{"compound": "amorphous 54.5PbO·16.4Nb2O5·24.2ZrO2·4.8Bi2O3", "method": "r2SCAN+rVV10", "remark": "a learned potential made the glass; the cells have voids", "harmonic phonon specific heat at 100 K [J/g·K]": 0.153, "harmonic phonon specific heat at 150 K [J/g·K]": 0.207, "harmonic phonon specific heat at 200 K [J/g·K]": 0.247, "harmonic phonon specific heat at 250 K [J/g·K]": 0.275, "harmonic phonon specific heat at 300 K [J/g·K]": 0.296, "harmonic phonon specific heat at 400 K [J/g·K]": 0.322}
{"compound": "Co65Nb16B19 amorphous alloy", "method": "r2SCAN", "remark": "a learned potential made the glass", "harmonic phonon specific heat at 100 K [J/g·K]": 0.209, "harmonic phonon specific heat at 150 K [J/g·K]": 0.292, "harmonic phonon specific heat at 200 K [J/g·K]": 0.341, "harmonic phonon specific heat at 250 K [J/g·K]": 0.372, "harmonic phonon specific heat at 300 K [J/g·K]": 0.392, "harmonic phonon specific heat at 400 K [J/g·K]": 0.415}
{"compound": "a-Ge39Sb31Te30", "method": "r2SCAN+rVV10", "remark": "a learned potential made the glass", "volumetric mass density [g/cc]": 5.704, "E-modulus [GPa]": 35.038, "CN_avg": 3.170, "average bond distance [Å]": 2.708, "ΔE_form [eV per atom]": 0.103}
{"compound": "a-Si60C10H30 (at.%, 1.992 g/cm3)", "method": "r2SCAN+rVV10", "remark": "a learned potential made the glass; the alloy has partly unmixed", "harmonic phonon specific heat at 500 K [J/g·K]": 1.03, "harmonic phonon specific heat at 600 K [J/g·K]": 1.08}